According to binary-encounter-Bethe (BEB) theory on Hartree-Fock orbitals with an ωB97M-V threshold, gaseous Si(nPr)(OMe)2 (name: dimethoxo(propyl)silicon) (remark: not checked against measurements) has a Maxwellian electron-impact ionization rate coefficient at T$_e$ = 2 eV of 6.4e-16 m³/s, a Maxwellian electron-impact ionization rate coefficient at T$_e$ = 3 eV of 3.9e-15 m³/s, a Maxwellian electron-impact ionization rate coefficient at T$_e$ = 5 eV of 2.3e-14 m³/s and a Maxwellian electron-impact ionization rate coefficient at T$_e$ = 10 eV of 1.2e-13 m³/s.